Calculated properties

Q: What does PET-OMat-S (machine-learned potential) give for an As dopant on a Sn site in CaYSn<sub>2</sub> (P4/mmm, no. 123) (1 out of 16)?
A: The ΔE<sub>sub</sub> is -0.39 eV.

Task: estimate the HSE06 result for an Au dopant on a Ni site (site 2 of 4) in MnFe<sub>6</sub>Ni<sub>7</sub> (P4/mmm, no. 123) (14.3% Au-doped).
Answer: density of states N(E) averaged over approximately E<sub>F</sub> ± 0.4 eV 0.419 states/eV per atom, spin polarisation in the vicinity of the Fermi level -53.90 % and highest spin magnetic moment among all atomic sites 3.878 μ_B